Simulation summary

r2SCAN predicts that TiAl12 (space group Cmmm, no. 65) has a calculated band gap of 0.00 eV.